TiSi2 [Fddd], S trapped at a vacancy of Ti, S next to 4 Ti and 6 Si, one Si atom moved from its own site to a site of Ti by DFT-r2SCAN => Bader charge on S -1.10 e, QTAIM atomic basin volume of S 18.0 Å3
2H-tungsten disulfide [P63/mmc], v_S-v_W pair, 2H polytype, at the measured lattice, charge 0, atom: S with 2 W at 2.35 to 2.37 Å and 1 S at 3.04 Å, 2.5 Å from the defect by DFT-r2SCAN => ground-state partial charge on sulfur from Bader analysis -0.61 e, Δq_Bader(S) relative to the pristine bulk 0.07 e
Ru [P63/mmc], cleavage through a sheet of S on Ru sites in the (0001) plane, 3.95 S per nm² or 1 per 4 primitive cells of the plane, neutral cell, cut between atomic planes 2.13 Å apart, with S in the crystal before cleaving by DFT-r2SCAN => Bader charge on S -0.47 e, minimum S-Ru distance 2.242 Å, out-of-plane expansion at the sheet 0.00 Å
hydroxylated anatase TiO2(001) surface (4.7 terminal OH/nm²), S atom (in C2H5S; bonded to C, and to Ti of the surface; accepting an H bond from O) of the adsorbed product of the step OH* + EtSH → SEt* + H2O, at a coverage of 0.78/nm² by r2SCAN on r2SCAN+rVV10 geometries (remark: the real surface's full reconstruction is left out; the product may have lower forms) => Bader effective charge of sulfur in the ground state -0.49 e, final-state partial charge on S from Bader analysis, including the charge of the core hole -0.30 e, change in adsorbate Bader electron population from the ground state to the core-hole state (overestimates electron transfer) 0.42
bare β-Si3N4(0001), S atom (in SH; bonded to H, and to Si of the surface; donating an H bond to N) of reacted H2S (split into SH (on Si) and H (on N)), coverage 0.67 per nm² by r2SCAN on r2SCAN+rVV10 geometries (remark: the surface is metastable, as it has a lower form; other products may be lower) => Bader effective charge of sulfur in the ground state -0.87 e, final-state partial charge on S from Bader analysis, including the charge of the core hole -0.48 e, change in adsorbate Bader electron population from the ground state to the core-hole state (overestimates electron transfer) 0.34
amorphous SiO2 with a surface OH density of 4.1 nm⁻², S atom (in C2H5S; bonded to C, and to Si of the surface) of the adsorbed product of the step OH* + EtSH → SEt* + H2O, at a coverage of 0.69/nm² by r2SCAN on r2SCAN+rVV10 geometries (remark: one small patch, and a learned potential made the glass; the surface is metastable, as it has a lower form; the product may have lower forms) => Bader effective charge of sulfur in the ground state -0.77 e, final-state partial charge on S from Bader analysis, including the charge of the core hole -0.41 e, change in adsorbate Bader electron population from the ground state to the core-hole state (overestimates electron transfer) 0.21
Cu [Fm-3m], S on Cu's site at the top of the slip by 1/2[1-10] on (110) by DFT-r2SCAN => Bader charge on S at the site closest to the fault plane -0.78 e, nearest-neighbor distance of S on the site nearest the fault plane 2.323 Å, net atomic charge of S from Bader analysis, far from the fault -0.75 e, shortest interatomic distance to S at a site far from the fault 2.558 Å, relaxation volume Ω_rel in the bulk-like region distant from the fault 3.8 Å3
bare Si(100) slab with p(2×2) dimer buckling, S atom (in F3S; bonded to 3 F, and to Si of the surface) of reacted SF6 (split into F3S (on Si) and 3 × F (on Si)), at a coverage of 0.85/nm² by r2SCAN on r2SCAN+rVV10 geometries (remark: other products may be lower) => Bader effective charge of sulfur in the ground state 1.21 e